Q: What does r2SCAN+rVV10//rev-vdW-DF2 give for the reaction Ir(acac)* → Ir* + acac* on Ir(100) (acac: acetylacetonate) (remark: this method puts whole depositions too far uphill)?
A: The reaction energy with each species adsorbed separately is 0.13 eV.

Task: estimate the ωB97M-V//r2SCAN+rVV10 result for the reaction OH* + tBuOH → OtBu* + H2O (surface group's replacement) on hydroxylated hexagonal La2O3(0001), with 10.0 OH per nm² (1.20 nm² cell) (remark: not checked against measurements; the product isn't quite the equation's).
Answer: energy of the separated products relative to the separated reactants -0.05 eV, E(adsorbed products) − E(separated reactants), before desorption -0.56 eV and E_des of the gaseous product 0.52 eV

Q: What does rev-vdW-DF2 give for the elementary step CH2NH2* → CHNH2* + H* on the Al/Cu-terminated θ-CuAl2(101) surface (remark: not checked against measurements)?
A: The reaction energy with each species adsorbed separately is 0.53 eV.

Q: What does RPBE//rev-vdW-DF2 give for the reaction Rh(cyclo[CCH2CH2CHCHCH2CH2CH])(EtCp)* → Rh(EtCp)* + cyclo[CCH2CH2CHCHCH2CH2CH]* on Rh(100) (remark: this method puts whole depositions too far uphill; an adsorbate's ring lies on the surface, and has nearly left its metal)?
A: The reaction energy with each species adsorbed separately is -0.63 eV.